Simulation summary

[r2SCAN] Si3≡Si• dangling bond near the Al2O3/Si(001) interface, 0.9 Å into the Si from interface 1, the upper (001) face of Si against Al2O3, total charge -1, reaction: Si-H + H in a bond of the channel → bare Si + H2 (remark: one path at one site in one model; the bonds that change differ from those named; the products have a lower arrangement; the same calculation in HSE06 missed its lab check): energy of the final state relative to the neutral dangling bond alone, H2 in the gas and an electron at the conduction edge of Si = 0.24 eV